Calculations on 4-layer MoS$_{2}$ with AbA BcB CaC AcA stacking (sites lettered from the bottom, anions in capitals) with rev-vdW-DF2 (remark: not checked against measurements) yield a spacing between the facing atomic planes of layers 1 and 2 (from the bottom) of 3.018 Å, a spacing between the facing atomic planes of layers 2 and 3 (from the bottom) of 3.016 Å and a spacing between the facing atomic planes of layers 3 and 4 (from the bottom) of 3.041 Å.
Calculations on a 5-layer stack of BN in Ab Bc Ab Bc Cb stacking (sites lettered from the bottom, anions in capitals) with r2SCAN+rVV10 yield a spacing between the facing atomic planes of layers 1 and 2 (from the bottom) of 3.276 Å, a spacing between the facing atomic planes of layers 2 and 3 (from the bottom) of 3.261 Å, a spacing between the facing atomic planes of layers 3 and 4 (from the bottom) of 3.262 Å and a spacing between the facing atomic planes of layers 4 and 5 (from the bottom) of 3.289 Å.
With optB86b-vdW, we obtain for 5L-WSe$_{2}$ in the AbA/CaC/AcA/CaC/AbA stacking configuration (sites lettered from the bottom, anions in capitals) (remark: not checked against measurements) a spacing between the facing atomic planes of layers 1 and 2 (from the bottom) of 3.199 Å, a spacing between the facing atomic planes of layers 2 and 3 (from the bottom) of 3.189 Å, a spacing between the facing atomic planes of layers 3 and 4 (from the bottom) of 3.189 Å and a spacing between the facing atomic planes of layers 4 and 5 (from the bottom) of 3.199 Å.
Calculations on 5-ML WS$_{2}$ with AbA/BcB/AbA/CaC/AbA interlayer registry (sites lettered from the bottom, anions in capitals) with r2SCAN+rVV10 yield a spacing between the facing atomic planes of layers 1 and 2 (from the bottom) of 3.130 Å, a spacing between the facing atomic planes of layers 2 and 3 (from the bottom) of 3.120 Å, a spacing between the facing atomic planes of layers 3 and 4 (from the bottom) of 3.121 Å and a spacing between the facing atomic planes of layers 4 and 5 (from the bottom) of 3.131 Å.